DFT results

Q: What does DFT (PBEsol) give for TiWSi2 in Pmm2, orthorhombic ((001) in-plane biaxial strain of -1%)?
A: The average DOS within approximately ±0.2 eV of the Fermi level is 0.418 states/eV per atom, the average Fermi velocity is 5.787 10⁵ m/s, the E(ε) − E(0) is 3.424 meV atom⁻¹ and the direction-averaged in-plane stress σip (positive for tension) is -3.333 GPa.

Q: What does DFT (PBE) give for PdFeHfSi2 in I-4m2, tetragonal?
A: The average DOS within approximately ±0.2 eV of the Fermi level is 0.525 states/eV per atom.

Q: What does WC give for Zr2InC MAX phase in P63/mmc?
A: The average DOS within approximately ±0.2 eV of the Fermi level is 0.282 states/eV per atom.

Task: estimate the r²SCAN+rVV10 result for α-SnO in P4/nmm, tetragonal ((001) in-plane biaxial strain of -2.4%).
Answer: average DOS within approximately ±0.2 eV of the Fermi level 0.056 states/eV per atom

Q: What does revTPSS give for SnCdSb2 in R3m, rhombohedral ((0001) in-plane biaxial strain of -4.5%)?
A: The average DOS within approximately ±0.2 eV of the Fermi level is 0.238 states/eV per atom and the average Fermi velocity is 5.690 10⁵ m/s.

Task: estimate the r2SCAN meta-GGA result for SnTa3 in P63/mmc, hexagonal.
Answer: average DOS within approximately ±0.2 eV of the Fermi level 0.973 states/eV per atom

Q: What does DFT-LDA give for Pd2CoTi3Ge3 in Amm2, orthorhombic (uniaxial strain ε = +1% along [100])?
A: The average DOS within approximately ±0.2 eV of the Fermi level is 0.799 states/eV per atom.

Task: estimate the DFT (PBE) result for ScLi6K in R-3m, rhombohedral.
Answer: average DOS within approximately ±0.2 eV of the Fermi level 0.939 states/eV per atom